crystal, symmetry, system, theory, average surface energy [J m⁻²], mean tensile surface stress averaged over in-plane directions [N/m]
Sr-Ca-Au-Bi compound SrCaAuBi, F-43m, "(111)-oriented surface, terminated by half a plane of Au, with Sr beneath and, on the other side, terminated by half a plane of Au, with Ca beneath", r2SCAN+rVV10, 0.65, 0.8
Co3CuN, Pm-3m, "(110) surface, ending in CoCuN over 2 Co and, on the other side, ending in 2 Co over CoCuN", r²SCAN, 2.13, 1.8
CuCo2S4, Fd-3m, "(100) surface, ending in 2 S over 2 Co and, on the other side, ending in Cu over 2 S", r²SCAN, 0.90, -0.3
Al2CS, I-42d, "(101) surface, ending in half a plane of S over Al", r²SCAN, 1.79, 0.1